[DFT (PBEsol)] monoclinic KTlSc4Te8 (space group C2/m): shear modulus of elasticity = 13 GPa, elastic modulus = 32 GPa
[DFT (r2SCAN)] NiAs-type nickel(II) selenide: bulk modulus K = 96 GPa